Computed values

With r2SCAN, we obtain for ScRh4Ge2 (Pnma) an enthalpy of formation of -0.79 eV/atom.

Calculations on K4Nb8SiO18(PO4)4 (P-4m2) with r2SCAN shifted to the HSE06 gap yield a long-wavelength refractive index of 1.94, an optical dielectric constant of 3.78, a refractive index n (λ = 589 nm) of 2.01, a birefringence in the long-wavelength limit of 0.170, a Δn(589 nm) of 0.200 and an Abbe number Vd of 21.

Calculations on CrRuP (Pnma) with r2SCAN yield a modulus of rigidity of 111 GPa, a Young's modulus of 279 GPa, a Poisson's ratio ν of 0.25, a mass per unit volume of 7.63 g/cm3, a bulk modulus of 186 GPa and an AU of 0.11.

Calculations on Tl2ScPaTe4 (P2/m) with r2SCAN+rVV10 yield a mean net atomic charge of Tl from Bader analysis of 0.48 e, a mean net atomic charge of Sc from Bader analysis of 1.64 e, a mean net atomic charge of Pa from Bader analysis of 1.72 e and a mean net atomic charge of Te from Bader analysis of -1.08 e.

Calculations on InGaS2 (C2/c) with r2SCAN+rVV10 shifted to the HSE06 gap yield a calculated offset of the absorption onset above the band gap of 0.57 eV, a direct-transition absorption onset at α = 10 × 10⁴ cm⁻¹ of 1.63 eV, a 589 nm absorption coefficient due to k-conserving transitions of 16 per μm and an ideal solar cell efficiency for a 0.5 μm thick absorber with direct absorption only of 17.7 %.

Calculations on NaFeAmWO6 (P21) with r2SCAN+U yield a spin splitting between the valence band edges of 1.21 eV and a spin splitting between the conduction band edges of 1.45 eV.

Calculations on BiFeO3 (Pm) with r2SCAN+U yield an electron effective mass along b of 0.38 m₀, a conduction-band effective mass 5° off the bc-plane normal of 0.40 m₀ and an electron effective mass at 5° from the c axis of 0.46 m₀.

Calculations on BaTi6O12 (P-1) with r2SCAN+U yield a V/N of 12.2 A^3/atom.

With r2SCAN, we obtain for Au8InGa2 (C2/m) a size of the Ga NMR quadrupolar coupling CQ of 11.8 MHz and a highest zero-field quadrupole resonance frequency of the Ga nuclei of 6.79 MHz.

With r2SCAN, we obtain for CoAsTe (Pmn2_1) an unscreened plasma energy of the conduction electrons of 1.68 eV, a minimum unscreened ħω_p over polarizations of 1.41 eV, a lowest plasmon energy of 20.00 eV, an interband absorption onset energy of 0.54 eV, a solar absorptivity of the opaque material of 49 % and a visible transmittance T_vis at a film thickness of 10 nm of 16 %.

With r2SCAN shifted to the HSE06 gap, we obtain for KNaThF6 (P-3) an ordinary refractive index at 589 nm of 1.48 and an index of refraction along c at a wavelength of 589 nm of 1.49.

Calculations on MnRuO4 (I41md) with r2SCAN+U yield a mean atoms-in-molecules (AIM) basin volume for Mn of 6.9 Å^3, a mean atoms-in-molecules (AIM) basin volume for Ru of 10.3 Å^3 and a mean atoms-in-molecules (AIM) basin volume for O of 10.8 Å^3.